We ran SCAN+rVV10 on In₅P₂As₂Sb in #160 and found that its average volume per atom is 28.1 Å3/atom.
We ran PBEsol on HfTiCoNi in #38 and found that its DOS within ~0.2 eV of E_F is 0.850 states/eV per atom, its mean Fermi speed is 2.594 10⁵ m/s, its polycrystalline shear modulus in the Voigt-Reuss-Hill approximation is 31.92 GPa, its E_Hill is 90.09 GPa, its ν_H is 0.411 and its longitudinal acoustic velocity (polycrystalline average) is 4.612 km/s.
We ran PBEsol on YZn₃Al₂ in #191 and found that its bulk modulus B_0 is 83 GPa.
When CaIr2SiGe in I4mm is calculated with optPBE-vdW, the ΔH_f is -0.78 eV/atom.
When Ag₂ZnPbS₄ in #82 is calculated with PET-OMat-S (machine-learned potential), the average volume per atom is 24.3 Å3/atom.
When GeSi₁₀C in #156 (ε_biax = -3% in the (0001) plane) is calculated with GFN1-xTB (tight binding), the lowest Γ-point phonon frequency excluding acoustic modes (imaginary reported as negative) is 54.25 cm^-1.
We ran r2SCAN on Rh6CuNiAl4 in I4/mmm (remark: without LO-TO splitting) and found that its highest Γ-point phonon frequency is 375 cm^-1.
We ran r²SCAN+D3(BJ) on ordered V₅In₀.₅Ga₀.₅ in #12 and found that its DOS within ~0.4 eV of E_F is 0.884 states/eV per atom and its formation energy referenced to the Cmmm phases of V₅In and V₅Ga is 10.28 meV atom⁻¹.